{"formula": "I-copper tungsten sulfide", "case": "calculated at 300 K", "xc": "r2SCAN+rVV10", "cubic forces at classical thermal displacements percent of harmonic": 17, "four phonon percent of heat carrying phonons scattering": 11, "tunnelling percent of conductivity": 2}
{"formula": "Y3(BO3)S3", "sg": "P-1, #2", "case": "calculated at 600 K", "xc": "DFT (r2SCAN)", "cubic forces at classical thermal displacements percent of harmonic": 19, "four phonon percent of heat carrying phonons scattering": 12, "tunnelling percent of conductivity": 26}
{"formula": "GeP (germanium phosphide)", "sg": "R-3m, #166", "case": "calculated at 300 K", "xc": "r2SCAN+rVV10", "cubic forces at classical thermal displacements percent of harmonic": 15, "four phonon percent of heat carrying phonons scattering": 8, "tunnelling percent of conductivity": 0.00}
{"formula": "CsYZnTe3", "sg": "Cmcm", "case": "at 300 K", "xc": "r2SCAN+rVV10", "cubic forces at classical thermal displacements percent of harmonic": 22, "four phonon percent of heat carrying phonons scattering": 11, "tunnelling percent of conductivity": 8}
{"formula": "Pt (platinum)", "sg": "Fm-3m, #225", "case": "calculated at 600 K", "xc": "DFT (r2SCAN)", "cubic forces at classical thermal displacements percent of harmonic": 22, "four phonon percent of heat carrying phonons scattering": 15, "tunnelling percent of conductivity": 1}
{"formula": "AgInSeS", "sg": "Cc", "case": "at 300 K", "xc": "r2SCAN+rVV10", "cubic forces at classical thermal displacements percent of harmonic": 23, "four phonon percent of heat carrying phonons scattering": 40, "tunnelling percent of conductivity": 23}
{"formula": "ordered CuIn0.5Ga0.5Se2", "sg": "I-42m, #121", "case": "calculated at 300 K", "xc": "DFT (r2SCAN)", "cubic forces at classical thermal displacements percent of harmonic": 22, "four phonon percent of heat carrying phonons scattering": 15, "tunnelling percent of conductivity": 2}
{"formula": "Ca2Bi2O2S3", "sg": "C2/m", "case": "at 300 K", "xc": "DFT (r2SCAN)", "cubic forces at classical thermal displacements percent of harmonic": 19, "four phonon percent of heat carrying phonons scattering": 11, "tunnelling percent of conductivity": 13}